DFT results

Within HSE12, AuAg₂Pt [P4/mmm] is found to have a calculated electronic band gap of 0.00 eV. As measured, unstrained MnB2 (P6/mmm) has a band gap of 0 eV (a metal, no gap). Within PBEsol+DMFT, AlB2-type MnB₂ (+1.5% uniaxial strain along [1-100], other dimensions held) is found to have a calculated electronic band gap of 0.00 eV. Y3AsBi2 [P-3m1] was studied in LDA, where its calculated electronic band gap equals 0.00 eV. Cr₂LaSi₂C [P4/mmm] (+1% uniaxial strain along [001]) was studied in LDA, where its calculated electronic band gap equals 0.00 eV. Within DD-r2SCANH, HfBaF₆ [R3̄m] is found to have a calculated electronic band gap of 12.39 eV. Within LAK, Al₂PtHf₆ [P6̄2m] (at 8 GPa) is found to have a calculated electronic band gap of 0.00 eV. Within HSE06, BiLaO₂Br₂ [P4mm] is found to have a calculated electronic band gap of 3.16 eV. Ag₂H₆N₂IBr [Pm] was studied in HSE03, where its calculated electronic band gap equals 3.08 eV. Within r2SCAN, LuNaO₂ [P6₃/mmc] (-1% uniaxial strain along [1-100]) is found to have a calculated electronic band gap of 4.13 eV. Within HSE06, PbZr₃O₈ [P4̄3m] is found to have a calculated electronic band gap of 3.91 eV. Mo₂W₃Nb₄ [P3̄m1] was studied in HISS+SOC, where its calculated electronic band gap equals 0.00 eV. Within HSE06, Hg₄CdS₂Se₃ [Imm2] is found to have a calculated electronic band gap of 0.30 eV.